Calculated properties

| Compound | Space group | System | Functional | Remark | Result |
|---|---|---|---|---|---|
| HfSiC2 | R3m | uniaxial [0001] strain of +2.25%, laterally clamped | HSE | - | onset of strong absorption (10 per μm) 2.352 eV; reflectance at 589 nm 31.36 %; refractive index at 589 nm 3.529; extinction coefficient at 589 nm 0.234; refractive index at 193 nm 2.457; extinction coefficient at 193 nm 1.583 |
| lutetium vanadium fluoride (LuVF6) | Fm-3m | - | AM05 | doubtful: the average over energy may be far from the value at the Fermi level itself, and can even change the other way | density of states within about 0.2 eV of the Fermi level 0.918 states/eV per atom |
| C24H28N2O4 | C2/c | at 3 GPa | vdW-DF-cx | - | hole mass (harmonic mean over directions) 2.054 m_e |
| NaNdSe2 | R-3m | - | GGA-PBEsol | - | largest spin moment on one atom 3.066 μB |
| TaSi2 | Cmcm | - | HSE12s+SOC | - | density of states within about 0.2 eV of the Fermi level 0.333 states/eV per atom |
| barium thallium niobium oxide (Ba2TlNbO6) | C2/m | - | GGA-PBEsol | - | electron effective mass 0.33 electron masses |
| ordered Hf0.25Zr0.25Ti0.5Se2 | - | isolated sheet, uniaxially strained in-plane by -0.5%, normal to a shortest lattice vector | PET-OMAD-S (machine-learned potential) | - | energy relative to the unstrained cell 0.152 meV/atom; uniaxial stress, positive in tension -0.281 N/m |
| InSiTe3 | P-31m | - | rev-vdW-DF2 | - | volume 31.2 Å³ per atom |